{"formula": "tetragonal Au2InGaTe4", "sg": "I-4, no. 82", "xc": "r2SCAN+rVV10", "second-order elastic constant C16 [GPa]": -0.2}
{"formula": "orthorhombic Sc2NbCo2", "sg": "Immm, no. 71", "xc": "r²SCAN", "second-order elastic constant C44 [GPa]": 28.0, "second-order elastic constant C55 [GPa]": 52.1, "second-order elastic constant C66 [GPa]": 49.4}
{"formula": "Ni3Sb4O6F6", "sg": "I-43m", "xc": "r2SCAN+U", "second-order elastic constant C11 [GPa]": 144, "second-order elastic constant C12 [GPa]": 54.3, "second-order elastic constant C44 [GPa]": 32.1}
{"formula": "Mn4ZnSiC2", "sg": "P-6m2", "xc": "r²SCAN", "second-order elastic constant C11 [GPa]": 291, "second-order elastic constant C12 [GPa]": 109, "second-order elastic constant C13 [GPa]": 101, "second-order elastic constant C33 [GPa]": 314, "second-order elastic constant C44 [GPa]": 75.2}
{"formula": "monoclinic Bi3CrSe6", "sg": "P21/m, no. 11", "xc": "r2SCAN+rVV10", "second-order elastic constant C44 [GPa]": 17.1, "second-order elastic constant C55 [GPa]": 5.1, "second-order elastic constant C66 [GPa]": 20.4, "second-order elastic constant C15 [GPa]": 1.5, "second-order elastic constant C25 [GPa]": 0.1, "second-order elastic constant C35 [GPa]": 1.8}
{"formula": "hexagonal Nb2Co3Ge", "sg": "P63/mmc, no. 194", "xc": "r²SCAN", "second-order elastic constant C11 [GPa]": 348, "second-order elastic constant C12 [GPa]": 129, "second-order elastic constant C13 [GPa]": 128, "second-order elastic constant C33 [GPa]": 312, "second-order elastic constant C44 [GPa]": 81.8}
{"formula": "monoclinic In2Sn2S5", "sg": "C2/m, no. 12", "xc": "r2SCAN+rVV10", "second-order elastic constant C46 [GPa]": 1.0}
{"formula": "tetragonal LaMnRuP2", "sg": "I-4m2, no. 119", "xc": "r²SCAN", "second-order elastic constant C11 [GPa]": 218, "second-order elastic constant C12 [GPa]": 76.7, "second-order elastic constant C13 [GPa]": 85.7, "second-order elastic constant C33 [GPa]": 126, "second-order elastic constant C44 [GPa]": 49.7, "second-order elastic constant C66 [GPa]": 68.3}
{"formula": "Ti5Co6Al", "sg": "Immm", "xc": "r²SCAN", "second-order elastic constant C11 [GPa]": 302, "second-order elastic constant C12 [GPa]": 103, "second-order elastic constant C13 [GPa]": 95.2, "second-order elastic constant C22 [GPa]": 281, "second-order elastic constant C23 [GPa]": 108, "second-order elastic constant C33 [GPa]": 300}
{"formula": "monoclinic Ca3Au2Si4", "sg": "C2/m, no. 12", "xc": "r²SCAN", "second-order elastic constant C46 [GPa]": -8.1}
{"formula": "orthorhombic K3AsSe4", "sg": "Pnma, no. 62", "xc": "r2SCAN+rVV10", "second-order elastic constant C44 [GPa]": 9.1, "second-order elastic constant C55 [GPa]": 7.7, "second-order elastic constant C66 [GPa]": 15.2}
{"formula": "MoRhPt", "sg": "Imm2", "xc": "r²SCAN", "second-order elastic constant C44 [GPa]": 198, "second-order elastic constant C55 [GPa]": 95.9, "second-order elastic constant C66 [GPa]": 187}
{"formula": "CoIr2Ge4", "sg": "C2/m", "xc": "r²SCAN", "second-order elastic constant C11 [GPa]": 208, "second-order elastic constant C12 [GPa]": 110, "second-order elastic constant C13 [GPa]": 67.0, "second-order elastic constant C22 [GPa]": 154, "second-order elastic constant C23 [GPa]": 142, "second-order elastic constant C33 [GPa]": 242}
{"formula": "monoclinic Cu2CdSiSe2S2", "sg": "C2, no. 5", "xc": "r²SCAN", "second-order elastic constant C11 [GPa]": 108, "second-order elastic constant C12 [GPa]": 62.1, "second-order elastic constant C13 [GPa]": 47.2, "second-order elastic constant C22 [GPa]": 101, "second-order elastic constant C23 [GPa]": 64.5, "second-order elastic constant C33 [GPa]": 111}
{"formula": "orthorhombic AgCuSe", "sg": "Cmcm, no. 63", "xc": "r²SCAN", "second-order elastic constant C44 [GPa]": 7.3, "second-order elastic constant C55 [GPa]": 10.0, "second-order elastic constant C66 [GPa]": 19.4}
{"formula": "β-ZrMo2O8", "xc": "r²SCAN", "second-order elastic constant C44 [GPa]": 49.5, "second-order elastic constant C55 [GPa]": 48.5, "second-order elastic constant C66 [GPa]": 71.3, "second-order elastic constant C15 [GPa]": 6.8, "second-order elastic constant C25 [GPa]": 19.3, "second-order elastic constant C35 [GPa]": -2.8}
{"formula": "triclinic C10H8Cl2CuN2", "sg": "P-1, no. 2", "xc": "r2SCAN+rVV10", "second-order elastic constant C24 [GPa]": -1.7, "second-order elastic constant C25 [GPa]": 0.3, "second-order elastic constant C26 [GPa]": -8.4, "second-order elastic constant C34 [GPa]": 7.0, "second-order elastic constant C35 [GPa]": 9.5, "second-order elastic constant C36 [GPa]": 3.3}
{"formula": "monoclinic TlCr4VS8", "sg": "Cm, no. 8", "xc": "r²SCAN", "second-order elastic constant C44 [GPa]": 40.3, "second-order elastic constant C55 [GPa]": 33.8, "second-order elastic constant C66 [GPa]": 40.6, "second-order elastic constant C15 [GPa]": 4.9, "second-order elastic constant C25 [GPa]": 7.2, "second-order elastic constant C35 [GPa]": 15.6}
{"formula": "monoclinic AgSbH2Cl8", "sg": "C2/m, no. 12", "xc": "r2SCAN+rVV10", "second-order elastic constant C11 [GPa]": 16.9, "second-order elastic constant C12 [GPa]": 10.3, "second-order elastic constant C13 [GPa]": 9.2, "second-order elastic constant C22 [GPa]": 14.0, "second-order elastic constant C23 [GPa]": 6.4, "second-order elastic constant C33 [GPa]": 43.4}
{"formula": "orthorhombic HfZrCo2Zn", "sg": "Imm2, no. 44", "xc": "r²SCAN", "second-order elastic constant C44 [GPa]": 32.8, "second-order elastic constant C55 [GPa]": 59.5, "second-order elastic constant C66 [GPa]": 61.5}
{"formula": "tetragonal YPd2Au4", "sg": "I4/mmm, no. 139", "xc": "r²SCAN", "second-order elastic constant C11 [GPa]": 184, "second-order elastic constant C12 [GPa]": 141, "second-order elastic constant C13 [GPa]": 101, "second-order elastic constant C33 [GPa]": 221, "second-order elastic constant C44 [GPa]": 25.8, "second-order elastic constant C66 [GPa]": 60.3}
{"formula": "rhombohedral Mg2RuGa3", "sg": "R-3m, no. 166", "xc": "r²SCAN", "second-order elastic constant C11 [GPa]": 162, "second-order elastic constant C12 [GPa]": 60.1, "second-order elastic constant C13 [GPa]": 67.4, "second-order elastic constant C33 [GPa]": 249, "second-order elastic constant C44 [GPa]": 76.6, "second-order elastic constant C14 [GPa]": 16.8}
{"formula": "tetragonal ordered Hf0.5Ti0.5Mn", "sg": "P4/mmm, no. 123", "xc": "r²SCAN", "second-order elastic constant C11 [GPa]": 113, "second-order elastic constant C12 [GPa]": 41.1, "second-order elastic constant C13 [GPa]": 69.3, "second-order elastic constant C33 [GPa]": 121, "second-order elastic constant C44 [GPa]": 51.9, "second-order elastic constant C66 [GPa]": 52.9}
{"formula": "orthorhombic YCuHfS4", "sg": "Imma, no. 74", "xc": "r²SCAN", "second-order elastic constant C11 [GPa]": 136, "second-order elastic constant C12 [GPa]": 42.0, "second-order elastic constant C13 [GPa]": 54.1, "second-order elastic constant C22 [GPa]": 113, "second-order elastic constant C23 [GPa]": 57.0, "second-order elastic constant C33 [GPa]": 115}
{"formula": "monoclinic Sc2NiGe2", "sg": "C2/m, no. 12", "xc": "r²SCAN", "second-order elastic constant C11 [GPa]": 198, "second-order elastic constant C12 [GPa]": 73.6, "second-order elastic constant C13 [GPa]": 68.0, "second-order elastic constant C22 [GPa]": 209, "second-order elastic constant C23 [GPa]": 73.9, "second-order elastic constant C33 [GPa]": 197}
{"formula": "cubic Y2Rh6C", "sg": "Fm-3m, no. 225", "xc": "r²SCAN", "second-order elastic constant C11 [GPa]": 282, "second-order elastic constant C12 [GPa]": 147, "second-order elastic constant C44 [GPa]": 102}
{"formula": "monoclinic HfTiC", "sg": "C2/m, no. 12", "xc": "r²SCAN", "second-order elastic constant C46 [GPa]": 9.9}
{"formula": "monoclinic WMo5", "sg": "C2/m, no. 12", "xc": "r²SCAN", "second-order elastic constant C44 [GPa]": 169, "second-order elastic constant C55 [GPa]": 113, "second-order elastic constant C66 [GPa]": 114, "second-order elastic constant C15 [GPa]": 0.7, "second-order elastic constant C25 [GPa]": -0.4, "second-order elastic constant C35 [GPa]": 2.1}
{"formula": "monoclinic Ca2CuP2", "sg": "C2/m, no. 12", "xc": "r²SCAN", "second-order elastic constant C46 [GPa]": -8.1}
{"formula": "orthorhombic CaRhPd", "sg": "Imma, no. 74", "xc": "r²SCAN", "second-order elastic constant C11 [GPa]": 197, "second-order elastic constant C12 [GPa]": 82.4, "second-order elastic constant C13 [GPa]": 111, "second-order elastic constant C22 [GPa]": 180, "second-order elastic constant C23 [GPa]": 80.4, "second-order elastic constant C33 [GPa]": 161}
{"formula": "C3H5BrN2O", "sg": "P21/c", "xc": "r2SCAN+rVV10", "second-order elastic constant C44 [GPa]": 9.5, "second-order elastic constant C55 [GPa]": 10.6, "second-order elastic constant C66 [GPa]": 7.8, "second-order elastic constant C15 [GPa]": -1.7, "second-order elastic constant C25 [GPa]": 1.9, "second-order elastic constant C35 [GPa]": -6.9}
{"formula": "triclinic Sr5Ca3Mn5Ti3O24", "sg": "P1, no. 1", "xc": "r2SCAN+U", "second-order elastic constant C24 [GPa]": -1.1, "second-order elastic constant C25 [GPa]": -13.9, "second-order elastic constant C26 [GPa]": -1.5, "second-order elastic constant C34 [GPa]": -3.1, "second-order elastic constant C35 [GPa]": 5.6, "second-order elastic constant C36 [GPa]": -2.9}